Computed values

crystal & symmetry & method & result \\
\hline
C8H6O2N2S4 & P-1, no. 2 & r2SCAN+rVV10 & electron mass (at 19° from [10−1]) 0.42 m_e; electron mass (at 24° from [101]) 5.8 m_e; electron mass (at 4° from b) 14 m_e \\
Ag2Cu2TeO6 & C2/m, no. 12 & DFT-r2SCAN & calculated least direct gap 1.20 eV; calculated band gap with spin-orbit coupling 0.98 eV \\
PbPuBr6 & C2/m & r2SCAN+rVV10 & formation energy -1.35 eV per atom \\
Sn3SbAs4 & Cmmm, no. 65 & DFT-r2SCAN & states at the Fermi level per eV per atom of its element (Sn 5s) 0.14; states at the Fermi level per eV per atom of its element (Sn 5p) 0.21; states at the Fermi level per eV per atom of its element (Sb 5s) 0.11; states at the Fermi level per eV per atom of its element (Sb 5p) 0.29; states at the Fermi level per eV per atom of its element (As 4s) 0.027; states at the Fermi level per eV per atom of its element (As 4p) 0.34 \\
CrH2P3O10·2H2O & P2/c & r2SCAN+U+rVV10 & mean Bader basin volume (Cr) 7.4 Å³; mean Bader basin volume (H) 1.8 Å³; mean Bader basin volume (P) 2.8 Å³; mean Bader basin volume (O) 16.4 Å³ \\
SrRh4Sb12 & Im-3, no. 204 & DFT-r2SCAN & permittivity at 633 nm (ε1) 17; permittivity at 633 nm (ε2) 26 \\
KAgHF6 & P1, no. 1 & DFT-r2SCAN & electron mass (along c) 18 m_e \\
YBi2WO8 & Cmmm, no. 65 & DFT-r2SCAN & field gradient Vzz (Y) 12.7 ×10²¹ V/m²; field gradient's asymmetry (Y) 0.30; field gradient Vzz (Bi) -20.7 ×10²¹ V/m²; field gradient's asymmetry (Bi) 0.50; quadrupole coupling size (Bi) 211 MHz; highest NQR line (Bi) 34.4 MHz \\
Na3Mn3VSe8 & R-3m, no. 166 & DFT-r2SCAN & magnetisation 0.45 T; spin polarisation at Fermi level 100 % \\
BaSeS2 & P-42_1m, no. 113 & r2SCAN+rVV10 & electron mass (in the ab plane) 0.60 m_e; electron mass (along c) 1.6 m_e \\
K3U2NpO9 & P-3m1, no. 164 & DFT-r2SCAN & formation energy -3.13 eV per atom \\
Ca2Pd6Ge & P-3m1, no. 164 & DFT-r2SCAN & resistivity times mean free path along worst axis 24.4 ×10⁻¹⁶ Ω m² \\
Sc4Ni2Zn5 & P2/m, no. 10 & DFT-r2SCAN & mean Bader basin volume (Sc) 11.7 Å³; mean Bader basin volume (Ni) 17.9 Å³; mean Bader basin volume (Zn) 20.8 Å³ \\
KPdIrO6 & P312, no. 149 & DFT-HSE06 & calculated band gap 0.71 eV \\
RbAgNb4P2S20 & P1, no. 1 & r2SCAN+rVV10 & electrons per atom (filled shells, S 3p) 4.3; band centre from the valence band top (filled shells, S 3p) -3.71 eV \\
Zr3MnCo7Ir & R3m & DFT-r2SCAN & states at the Fermi level per eV per atom of its element (Zr 4d) 0.63; states at the Fermi level per eV per atom of its element (Mn 3d) 0.23; states at the Fermi level per eV per atom of its element (Co 3d) 0.84; states at the Fermi level per eV per atom of its element (Ir 5d) 0.38 \\